DFT results

Task: estimate the optB88-vdW//rev-vdW-DF2 result for CH$_3$CHNCH$_3$ adsorbed on the Al-terminated θ-CuAl$_2$(001) surface (remark: the same calculation in rev-vdW-DF2 missed its lab check on binding energies).
Answer: adsorption Gibbs free energy ΔG$_{ads}$(T, p) at T = 200 °C and p = 10 Pa, harmonic approximation -0.83 eV, adsorption Gibbs free energy ΔG$_{ads}$(T, p) at T = 300 °C and p = 10 Pa, harmonic approximation -0.54 eV and adsorption Gibbs free energy ΔG$_{ads}$(T, p) at T = 400 °C and p = 10 Pa, harmonic approximation -0.26 eV

Task: estimate the PBE0-D3(BJ)/SMD//B3LYP-D4 result for the aqueous cleavage of the Si-As bond of SiH2(OH)-AsH2 (a cluster model of arsenic-doped silicon) by F⁻ (associative attack at 1 molar etchant, with 3 more water molecules included explicitly) (remark: this method missed its lab check; the change with temperature is unreliable).
Answer: common logarithm of the transition-state theory (TST) rate per bond per second in 1 molar etchant at 80 °C 4.0

Task: estimate the r²SCAN+rVV10 result for polar o-phase HfO$_2$ with Ce replacing 12.5% of the cations plane by plane, in adjacent cation planes normal to its b axis (variable-cell relaxation to zero stress, Hf$_{28}$Ce$_4$O$_{64}$ supercell).
Answer: average Born effective charge of Ce 5.45 e, average Born effective charge of Hf 5.27 e and average Born effective charge of O -2.65 e

Task: estimate the HSE06+D3(BJ)//r²SCAN+rVV10 result for In_4 cluster on hydroxylated α-Al$_2$O$_3$(0001) with 15.3 bridging OH groups per nm² (lowest-energy geometry found, no chemical reaction with the support) (remark: the same calculation in r2SCAN+rVV10 missed its lab check).
Answer: E$_b$ = [n E$_{adatom}$/slab − E$_{cluster}$/slab − (n − 1) E$_{slab}$]/n 0.63 eV, mean adsorption energy per atom relative to free atoms (positive = exothermic) 1.73 eV and fragmentation energy into adsorbed clusters of 2 and 2 atoms 1.44 eV

Q: What does DFT-r2SCAN give for GaN in the NaCl (B1) structure containing 33.3% magnesium and 16.7% tantalum on the metal sites (fully relaxed, single Ga$_{24}$Mg$_{16}$Ta$_8$N$_{48}$ SQS) (remark: not checked against measurements)?
A: The a-axis lattice parameter is 4.309 angstrom.

Q: What does rev-vdW-DF2//r²SCAN+rVV10 give for the reaction MoCl5 → MoCl4* + Cl* at a full inhibitor layer of acetylacetone (enol) (bound by Hacac + OH* → C5H7O2* + H2O; 2.8 per nm²), less one molecule per cell, on OH-covered wurtzite CoO(0001) (5.7 bridging OH/nm²) as a model for the native oxide on Co (cell footprint 1.40 nm²) (remark: not checked against measurements; a product has no bond to the surface, and might desorb; a surface atom is drawn up, over an unknown barrier; this method nearly closes the oxide's gap)?
A: The ΔE$_{rxn}$ (separated reactants → adsorbed products) is -3.30 eV.

Task: estimate the PBEsol (partly with r²SCAN force constants) + T-matrix and Boltzmann transport result for Pb on Ge's site in zinc-blende GeSi (space group F-43m) (ordered model, neutral) (remark: the same calculation in r2SCAN missed its lab check; the real, disordered material conducts heat much less well).
Answer: lattice contribution to the thermal conductivity at room temperature with 1 × 10¹⁷ defects per cm³ 107 W/(m K), κ$_{ph}$ (T = 300 K, n$_{def}$ = 1 × 10¹⁸ cm⁻³) 96.6 W/(m K), κ$_{lat}$(300 K) at a defect concentration of 1×10¹⁹ cm⁻³ 74.6 W/(m K), k$_{ph}$ (300 K, defect conc. 1e20 cm⁻³) 40.1 W/(m K) and phonon thermal conductivity at room temperature and a defect density of 1 × 10²¹ cm⁻³ 14.4 W/(m K)

Q: What does PBE0-D3(BJ)/SMD//B3LYP-D4 give for the aqueous reaction CH3C(O)OOH + Ge(OH)3(SnH3) → CH3COOH + Ge(OH)3(OSnH3) (undissociated molecules at 1 mol/L in pure water, no explicit solvent) (remark: checked against only a few measurements)?
A: The free-energy change ΔG from reactants to products at 25 °C is -338.8 kJ/mol.

Q: What does ωB97M-V with measured sublimation enthalpies give for the reaction 2 Al(CH3)3(g) + 5 MoO2Br2(g) → Mo(s) + 4 MoOBr2(g) + 2 AlBr(g) + 6 CO(g) + 9 H2(g) (remark: this method missed its lab check)?
A: The heat of reaction at 298 K (ΔH) is 12.26 eV.

Task: estimate the a collision-limit estimate on PBE0-D3(BJ) result for the gas-phase reaction TaCl(NH2)4 → Ta(NH2)4 + Cl (remark: not checked against measurements).
Answer: upper bound on log10(k∞/s⁻¹) at 200 °C -30.0, upper bound on log10(k∞/s⁻¹) at 300 °C -21.8 and upper bound on log10(k∞/s⁻¹) at 400 °C -16.1

Q: What does DFT-PBEsol give for polar orthorhombic (Pca21) Hf0.5Zr0.5O2 with Ge on 6.25% of the cation sites ((111) film at 0% biaxial strain, one quasi-random Hf15Zr15Ge2O64 cell, uniform polarization reversal with the polar and spacer layers swapping roles) (remark: not checked against measurements)?
A: The energy difference between the reversed and initial states at fixed dopant positions is -0.1 meV per formula unit and the half the switched polarization along c is 45.7 μC/cm².

Q: What does LC-ωPBE-D3(BJ)/SMD//B3LYP-D4 with no outer waters give for the aqueous conversion of [Mn(C4H4O6)(H2O)3] (octahedral, sextet, ligand bound by 1 alcohol OH and 2 carboxyl O, protonated at alcohol O and coordinated alcohol O) to [Mn(C4H4O6)(H2O)4] (octahedral, sextet, ligand bound by 2 carboxyl O, protonated at alcohol O ×2) (balanced by liquid water; ligand, in any protonation state: L-tartrate) (remark: not checked against measurements)?
A: The change in standard Gibbs free energy at 25 °C is 13.8 kJ/mol.

Q: What does PBE0-D3(BJ) give for the gas-phase reaction Zn(C2H5)F → ZnF + C2H5 (remark: not checked against measurements)?
A: The reaction enthalpy at 298 K is 281.0 kJ/mol and the ΔrS at 298 K, 1 bar is 168 J/(mol K).

Task: estimate the PBE0-D3(BJ)//ωB97X-D3(BJ) result for the dipolar dissociation (DD) channel e⁻ + BHBr → H⁻ + [BBr]⁺ + e⁻ (gas phase) (remark: not checked against measurements).
Answer: 0 K thermochemical threshold energy 11.82 eV

Task: estimate the transition-state theory on rev-vdW-DF2//r²SCAN+rVV10 (no better than guessing on published processes) result for the initial uptake of HfCl4 after the inhibitor 1,2,4-triazole (100 Pa; a layer with a one-molecule gap in each cell wherever it stays) on adsorbate-free W(110) against non-crystalline Si$_3$N$_4$ with 4.3 NH$_2$ and 4.3 NH per square nanometre (at 10 Pa precursor) (remark: this method missed its lab check on sticking probabilities; first steps on ideal surfaces, not a film's selectivity; one patch of a glass that a learned potential made; the slab has a lower form; this approach missed its lab check on selectivity; uptake on Si3N4 may be too high; uptake on W(110) may be too high).
Answer: log10 uptake rate on W(110) minus log10 uptake rate on Si$_3$N$_4$ at 150 °C 0.0, log10 uptake rate on W(110) minus log10 uptake rate on Si$_3$N$_4$ at 250 °C 0.0 and log10 uptake rate on W(110) minus log10 uptake rate on Si$_3$N$_4$ at 350 °C 0.0

Q: What does ωB97M-V//ωB97X-D3(BJ) give for the dissociation of an isolated SeH(NCO) molecule into Se(NCO) and H⁻ upon capture of a free electron (remark: not checked against measurements)?
A: The 0 K thermochemical threshold energy is 2.18 eV.